crystal	space group	case	theory	remark	result
delta1-molybdenum mononitride	-	(11-20) surface plane, 5.7-Å-thick slab	GGA-PBE	-	surface energy per unit area 1.83 J/m²
Ti3MoSe4Te3S	Pm	-	SCAN	-	computed band gap 0.00 eV
columbium carbide	I4/mmm	N_i[0] center, 32-atom supercell at +1.6% equibiaxial strain parallel to (001), C-rich growth conditions	GGA-PBE	doubtful: it includes the strain energy of another functional's geometry	ΔE_f 3.43 eV
cuprostibite (dicopper antimonide)	-	(001) surface plane, 6.1-Å-thick slab	GGA-PBE	-	surface energy per unit area 0.41 J/m²
AsGaIn2P2	P3m1	(11-20) surface plane, 6.2-Å-thick slab	GGA-PBEsol	-	mean distance to the closest neighbouring atom 2.461 angstrom; film thickness (nucleus to nucleus) 4.856 angstrom; shortest interatomic contact 2.350 angstrom
copper indium ditelluride	I-42d	(110) surface plane, 8.9-Å-thick slab	PBEsol+D3	-	surface energy per unit area 0.57 J/m²
ordered Hf0.5Zr0.5Ge0.5Si0.5O4	I-4	-	GGA-PBEsol	doubtful: the k-points may have missed a band edge, or a crossing of bands	m_e* 1.66 m_e
As3Ga2In	P3m1	(11-20) surface plane, 8.4-Å-thick slab	GGA-PBE	-	mean distance to the closest neighbouring atom 2.510 angstrom; film thickness (nucleus to nucleus) 7.162 angstrom; shortest interatomic contact 2.470 angstrom